DFT results

Formula, Space group, System, Functional, Remark, Result
La2Pd4GeAs3, "C222, no. 21", "Si_{As} defect (5-fold site), sublattice concentration 1/9", GGA-PBEsol, -, N(E) within ~0.4 eV of EF 0.439 states/eV per atom
W2B2C, "Imm2, no. 44", -, AM05, -, N(E) within ~0.4 eV of EF 0.389 states/eV per atom
Ca3Cu2Mn2As4, P-3m1, -, GGA-PBEsol, -, N(E) within ~0.4 eV of EF 0.321 states/eV per atom; maximum atom-resolved spin moment 3.409 Bohr magnetons
Ag3Al5, "P-4m2, no. 115", -, mBEEF, -, N(E) within ~0.4 eV of EF 0.358 states/eV per atom
Cr3Ni5, "Cmmm, no. 65", -, GGA-PBEsol, doubtful, N(E) within ~0.4 eV of EF 1.244 states/eV per atom; electron spin polarization in an energy window around EF 33.44 %; maximum atom-resolved spin moment 1.564 Bohr magnetons
SrPtAgGa2, "Cmme, no. 67", "Au_{Ag} defect, sublattice concentration 1/6", HSE, -, N(E) within ~0.4 eV of EF 0.451 states/eV per atom
Sr4Al3Ga3, "Amm2, no. 38", -, r2SCAN+SOC, -, N(E) within ~0.4 eV of EF 0.552 states/eV per atom
RhZn2Ga, "P6_3/mmc, no. 194", "C_{i}⁰ defect, 32-atom simulation cell", r²SCAN, -, N(E) within ~0.4 eV of EF 0.276 states/eV per atom
Mg4YCu2, "R-3m, no. 166", -, HSE, -, N(E) within ~0.4 eV of EF 0.309 states/eV per atom
Ca2CuO3, "Immm, no. 71", "As_{O} defect (next to 1 Cu), sublattice concentration 1/15", r2SCAN+D4, -, N(E) within ~0.4 eV of EF 0.228 states/eV per atom
MgRuAs, "P-62m, no. 189", "V_{Ru}⁰ defect, 54-atom simulation cell", GGA-PBEsol, -, N(E) within ~0.4 eV of EF 0.510 states/eV per atom
Ca5Mg4Y, "P4/mmm, no. 123", "V_{Ca}⁰ defect (site 3 of 3), 40-atom simulation cell", GGA-PBEsol, -, N(E) within ~0.4 eV of EF 1.092 states/eV per atom
Sc3ZnO, "Pm-3m, no. 221", -, HSE12s, -, N(E) within ~0.4 eV of EF 0.382 states/eV per atom
Ti4In2CO, "P-3m1, no. 164", "B_{C} defect, sublattice concentration 1/4", GGA-PBEsol, -, N(E) within ~0.4 eV of EF 0.585 states/eV per atom
NbWSi3C5, "P3m1, no. 156", -, HSEsol, -, N(E) within ~0.4 eV of EF 0.226 states/eV per atom
Ti2Co3Ni, R-3m, "Ta substituting for Ti, 1 in 8", HSE, "doubtful: the cells may be in different spin or electronic states, so their differences needn't come from the stated change", N(E) within ~0.4 eV of EF 0.498 states/eV per atom
Ti4CoCu3, P4mm, "Mo substituting for Ti (site 1 of 3), 1 in 16", r2SCAN+rVV10, -, N(E) within ~0.4 eV of EF 0.756 states/eV per atom
Ba2Mg4In3Ga, "P-4m2, no. 115", -, HISS, -, N(E) within ~0.4 eV of EF 0.518 states/eV per atom
MgCu3Zn9, P-1, "neutral Mg-on-Cu antisite (next to 2 Cu and 8 Zn), 26-atom cell", HSEsol, -, N(E) within ~0.4 eV of EF 0.263 states/eV per atom
Sn2Si3Ge2C, Pm, -, N12, -, N(E) within ~0.4 eV of EF 0.156 states/eV per atom; energy relative to the composition-weighted average of Sn2Ge5C and Sn2Si5C in their Pm forms -10.64 meV atom⁻¹
Hf5Ge3, "P6_3/mcm, no. 193", "Sb_{Ge} defect, sublattice concentration 1/12", GGA-PBEsol, -, N(E) within ~0.4 eV of EF 0.524 states/eV per atom
Au12Ag3Al, "P4/mmm, no. 123", "In_{Au} defect (site 2 of 5), sublattice concentration 1/24", r2SCAN+D3(BJ), -, N(E) within ~0.4 eV of EF 0.272 states/eV per atom
TiNb2Ru4Al, "R-3m, no. 166", -, HSE, -, N(E) within ~0.4 eV of EF 0.292 states/eV per atom
Lu4B3C4, "P2/m, no. 10", "V_{Lu}⁰ defect (5-fold site), 44-atom simulation cell", r²SCAN, -, N(E) within ~0.4 eV of EF 0.216 states/eV per atom